crystal; symmetry; system; theory; remark; result; expt.
CaMgHf₂P₄ (calcium magnesium hafnium phosphide); P4/mmm, No. 123; neutral magnesium-on-hafnium antisite (MgHf), 64-atom cell; r²SCAN+D3(BJ); -; density of states within about 0.4 eV of the Fermi energy 0.250 states/eV per atom; -
ZrSnSe₄ (zirconium tin selenide); P2/m, No. 10; bismuth-on-selenium substitution (BiSe) (next to 2 Sn and 1 Zr), 1 in 16; PBE+D3(BJ); -; density of states within about 0.4 eV of the Fermi energy 0.284 states/eV per atom; -
TaTi₂Si₃C₆; P3m1, No. 156; nitrogen-on-carbon substitution (NC) (site 5 of 6), 4.17% N; DFT-PBEsol; doubtful; density of states within about 0.4 eV of the Fermi energy 0.169 states/eV per atom; -
Sc3InAl2Sb6; P4mm; -; DFT (LDA); -; density of states within about 0.4 eV of the Fermi energy 0.438 states/eV per atom; -
Mg₃AlSi₈ (magnesium aluminum silicide); R3̄m, No. 166; -; DFT (r2SCAN); doubtful; density of states within about 0.4 eV of the Fermi energy 0.222 states/eV per atom; -
tetragonal WSi₂; I4/mmm, No. 139; -; DFT-PBEsol; -; density of states within about 0.4 eV of the Fermi energy 0.139 states/eV per atom; -
Lu3ScS4; Pm-3m; neutral Sc vacancy, 32-atom cell; r²SCAN+SOC; -; density of states within about 0.4 eV of the Fermi energy 0.397 states/eV per atom; -
ordered Ta₀.₅Nb₀.₅N; P3̄m1, No. 164; neutral vacant nitrogen site (VN) (next to 3 Nb and 3 Ta), 32-atom cell; DFT-PBEsol; -; density of states within about 0.4 eV of the Fermi energy 0.310 states/eV per atom; -
Si2Ge5C; P3m1; -; DFT-PBEsol; -; density of states within about 0.4 eV of the Fermi energy 0.117 states/eV per atom; -
ordered Hf₀.₇₅Ti₀.₂₅C; P1̄, No. 2; -; DFT-PBEsol; -; density of states within about 0.4 eV of the Fermi energy 0.154 states/eV per atom; -
TaNbS₂Te₂; P6̄m2, No. 187; neutral vacant tellurium site (VTe), 24-atom cell; PBE+D3(BJ); doubtful; density of states within about 0.4 eV of the Fermi energy 0.683 states/eV per atom; -
YInAsBr₃; Pmmm, No. 47; -; WC; -; "density of states within about 0.4 eV of the Fermi energy 0.380 states/eV per atom; Y₂AsBr₃–In₂AsBr₃ mixing energy (P4/mmm endmembers as reference) -6.501 meV per atom"; -
FeCo₂B (iron cobalt boride); Pnma, No. 62; -; DFT (r2SCAN); -; "density of states within about 0.4 eV of the Fermi energy 0.685 states/eV per atom; spin polarization near the Fermi level -59.79 %; maximum atom-resolved spin moment 2.749 μ_B"; -
Hf₂Sn₂S₃Te₃Se₂; Pm, No. 6; -; r²SCAN+rVV10; -; density of states within about 0.4 eV of the Fermi energy 0.179 states/eV per atom; -
Fe2Pt3Pd3; P4mm; -; DFT (r2SCAN); -; "density of states within about 0.4 eV of the Fermi energy 0.766 states/eV per atom; spin polarization near the Fermi level -36.28 %; maximum atom-resolved spin moment 3.528 μ_B"; -
NaPt₃B (sodium platinum boride); P6/mmm, No. 191; palladium-on-platinum substitution (PdPt), 1 in 18; DFT-PBEsol; -; density of states within about 0.4 eV of the Fermi energy 0.286 states/eV per atom; -
TeS₃; Im3̄m, No. 229; phosphorus-on-tellurium substitution (PTe), 1 in 8; DFT-PBE; -; density of states within about 0.4 eV of the Fermi energy 0.554 states/eV per atom; -
PtS₂ (platinum sulfide); Pa3̄, No. 205; -; DFT (LDA); -; density of states within about 0.4 eV of the Fermi energy 0.640 states/eV per atom; -
NbWS₂Se₂; P6̄m2, No. 187; fluorine-on-sulfur substitution (FS), 1 in 8; PBE+D3(BJ); -; density of states within about 0.4 eV of the Fermi energy 0.343 states/eV per atom; -
Li₂CdPd intermetallic; Fm3̄m, No. 225; indium-on-cadmium substitution (InCd), 12.5% In; AM05; doubtful; density of states within about 0.4 eV of the Fermi energy 0.318 states/eV per atom; -
HfWO₄ (hafnium tungsten oxide); Pc, No. 7; -; DFT-PBEsol; -; density of states within about 0.4 eV of the Fermi energy 0.362 states/eV per atom; -
NbW₂MoS₈ (niobium tungsten molybdenum sulfide); Cm, No. 8; phosphorus-on-sulfur substitution (PS) (site 6 of 8), 6.25% P; PBE+D3(BJ); -; density of states within about 0.4 eV of the Fermi energy 0.335 states/eV per atom; -
AlNbCo6; P4/mmm; -; DFT (r2SCAN); -; "density of states within about 0.4 eV of the Fermi energy 0.838 states/eV per atom; spin polarization near the Fermi level -74.36 %; maximum atom-resolved spin moment 1.579 μ_B"; -
boron carbide (B₁₃C₂); -; neutral vacant boron site (VB) (next to 2 C), 30-atom cell; rSCAN; -; density of states within about 0.4 eV of the Fermi energy 0.131 states/eV per atom; -
Hf₂ZrW₃N₆ (hafnium zirconium tungsten nitride); P6̄, No. 174; -; DFT-PBE; -; density of states within about 0.4 eV of the Fermi energy 0.119 states/eV per atom; -
Nb4Ag3Al6Si3; Pmm2; -; DFT-PBE; -; density of states within about 0.4 eV of the Fermi energy 0.420 states/eV per atom; -
Nb₃MoCN₂; I4mm, No. 107; neutral vacant niobium site (VNb) (5-fold site), 35-atom cell; LAK; -; density of states within about 0.4 eV of the Fermi energy 0.486 states/eV per atom; -
PbSi2Ge3; Imm2; As substituting for Ge (next to 2 Pb and 2 Si), 3.7% As; DFT-PBEsol; -; density of states within about 0.4 eV of the Fermi energy 0.129 states/eV per atom; -
MnFePdNi₅ intermetallic; P4/mmm, No. 123; -; DFT-PBEsol; -; "density of states within about 0.4 eV of the Fermi energy 0.778 states/eV per atom; spin polarization near the Fermi level -26.78 %; maximum atom-resolved spin moment 3.425 μ_B"; -
ZrSe (zirconium selenide); P6₃/mmc, No. 194; lead-on-zirconium substitution (PbZr), 1 in 18; DFT (r2SCAN); -; density of states within about 0.4 eV of the Fermi energy 0.442 states/eV per atom; -
ilmenite TiFeO3; R-3; -; DFT-PBEsol; -; "density of states within about 0.4 eV of the Fermi energy 0.381 states/eV per atom; spin polarization near the Fermi level -99.60 %; maximum atom-resolved spin moment 3.321 μ_B"; ordered moment = 4 μB (for Fe, approximate, neutron diffraction)
NbSnS₂Se₂; P3m1, No. 156; antimony-on-niobium substitution (SbNb), 1 in 4; rev-vdW-DF2; doubtful; density of states within about 0.4 eV of the Fermi energy 0.264 states/eV per atom; -